When Mg14ZrZn (P-6m2, No. 187) is calculated with r2SCAN, the ΔEf is 0.02 eV per atom. We ran r2SCAN on Sr5CaMg4 (P4/mmm, No. 123) and found that its ΔEf is -0.03 eV per atom. When HfFeRhSn (F-43m, No. 216) is calculated with r2SCAN, the ΔEf is -0.50 eV per atom. We ran r2SCAN on Y3Ag2Si4 (C2/m) and found that its ΔEf is -0.65 eV per atom. We ran r2SCAN+rVV10 on Sc2OI3 (C2/m, No. 12) and found that its ΔEf is -2.07 eV per atom. We ran r2SCAN on Ra2InSbO6 (Fm-3m, No. 225) and found that its ΔEf is -2.32 eV per atom. We ran r2SCAN+U on LaNi2O4 (C2/c, No. 15) and found that its ΔEf is -1.97 eV per atom. We ran r2SCAN+rVV10 on Zn2AuTe3 (Cc, No. 9) and found that its ΔEf is -0.28 eV per atom.